crystal, system, theory, remark, ¹⁷O quadrupole coupling constant (C_Q) [MHz]
InGaZnO₄ quenched into the amorphous state at 270 K ps⁻¹, "O atom (bonded to 2 In, 1 Ga and 1 Zn; 2.87 Å from the defect) at an O vacancy holding two H (charge 0; as two H on metals; the missing O was bonded to 2 In and 2 Zn; nearest metals Zn at 1.8 Å, Zn at 2.0 Å, In at 2.2 Å, Ga at 3.4 Å and Ga at 3.5 Å)", LAK on r2SCAN geometries, such values missed their lab check; a learned potential made the glass; includes a lasting rearrangement of the glass, 1.91